First-principles data

Ba₃La₇Cr₇Ti₃O₃₀ (#1) / r2SCAN+U / electron effective mass along b: 1.3 m_e / conduction-band effective mass along a: 4.6 m_e
RbCrUO6 (P21/c) / r2SCAN+U / electron effective mass for density of states calculations: 19 m_e / effective conduction band density of states (300 K): 2.1e+21 cm^-3 / E(next same-spin CB) − E(lowest CB): 0.02 eV / hole mass: 43 m_e / hole density-of-states effective mass: 17 m_e / NV (300 K): 1.7e+21 cm^-3